| compound | space group | system | functional | remark | conduction band minimum below the vacuum level [eV] | experimental value |
|---|---|---|---|---|---|---|
| LiNbO3-type ZnSnO3 | R3c | (11-20) surface, 10.7 Å film | LDA | - | 6.34 | - |
| PbZnTe₂ | P6₃mc | sheet, 1 layer | HSE06 | doubtful | 3.83 | - |
| magnesium oxide | Fm3̄m | (110) surface plane, 6.0 Å film | PBEsol | - | 2.74 | MgO (Fm-3m): electron affinity = 1 eV |
| TiGe₂O₆ | C2 | (001) surface plane, 17.6 Å film | HSE06 | - | 3.66 | - |
| boron nitride | - | C_N in a sheet, 1 in 16 | r2SCAN+D3(BJ) | - | 4.54 | - |
| ordered Sc₀.₅In₀.₅N | P3m1 | (112̄0) surface plane, 5.3 Å film | PBE | - | 3.51 | - |
| zinc blende indium antimonide | - | (110) surface plane, 11.7 Å film | r²SCAN | - | 3.98 | electron affinity = 4.59 eV (single crystal, (110) face, photoelectric threshold minus gap) |
| Cd2SSe | Pmn21 | (100) surface, 8.4 Å film | PBEsol | - | 4.34 | - |
| InAl2As3 | P3m1 | (11-20) surface, 8.2 Å film | PBE | - | 4.00 | - |
| CdCl2 | - | sheet | LDA | - | 4.44 | - |
| NaCuSe | P4/nmm | (100) surface plane, 6.0 Å film | revPBE | - | 2.92 | - |
| GeSn₂N₄ | P2₁/m | (010) surface plane, 8.3 Å film | PBEsol | - | 5.59 | - |
| ordered Si₀.₅Ge₀.₂₅Sn₀.₂₅ | R3m | (112̄0) surface plane, 8.2 Å film, hydrogen-capped | PBE | - | 3.47 | - |
| ordered InP₀.₅As₀.₅ | R3m | (112̄0) surface plane, 8.6 Å film | PBE | - | 4.07 | - |
| orthorhombic tridymite (silica) | C222₁ | (110) surface plane, 13.1 Å film | HSE06@PBE | - | 4.19 | SiO2 (amorphous): electron affinity = 0.9 eV (298 K) |
| Ti₂N₂ClBr | Pmm2 | sheet, 3 layers | PBE+D3(BJ) | doubtful | 5.54 | - |
| ordered GaTe₀.₅Se₀.₅ | R3m | sheet, 2 layers | PBE+D3(BJ) | doubtful | 3.89 | - |
| NaMgAs | P4/nmm | (101) surface, 11.2 Å film | LAK | - | 4.17 | - |
| W₂MoS₄Se₂ | - | sheet | PBEsol | doubtful | 4.06 | - |
| YAlN₂ | P3m1 | (112̄0) surface plane, 5.2 Å film | PBE0@PBE | - | 1.79 | - |
| ordered Mg₀.₅Zn₀.₅Cl₂ | - | sheet | PBEsol | - | 3.25 | - |
| beta-silicon nitride | - | (0001) surface plane, 5.9 Å film | PBE+D3(BJ) | - | 3.82 | Si3N4 (amorphous): electron affinity = 2.1 eV |
| potassium oxide | P3̄ | (0001) surface plane, 9.1 Å film | PBE+D3(BJ) | - | 1.32 | - |
| rutile HfO2 | P42/mnm | (001) surface, 4.8 Å film | HSE06@PBE | - | 1.80 | HfO2 (phase not stated): electron affinity = 2.7 eV |
| molybdomenite (lead selenite) | - | sheet, 3 layers | LDA | - | 3.16 | - |
| 2H-tungsten ditelluride | P6₃/mmc | sheet, 3 layers | vdW-DF-cx | - | 3.85 | - |
| β-gallium selenide | - | sheet, 2 layers | rev-vdW-DF2 | - | 4.31 | GaSe (phase not stated): electron affinity = 3.35 eV |
| Si2AsP | Cm | sheet, 1 layer | PBE+D4 | doubtful | 3.94 | - |
| LaSi₂NbO₈ | I4̄m2 | (100) surface plane, 3.4 Å film | PBEsol | - | 5.32 | - |
| GeBi₂Te₄ | R3m | sheet, 1 layer | rVV10 | doubtful | 4.47 | - |
| Sb₂AsS₂ | C2/m | (110) surface plane, 3.7 Å film | PBEsol | - | 4.89 | - |
| scandium tantalate | I4̄m2 | (100) surface plane, 7.8 Å film | PBE | - | 3.71 | - |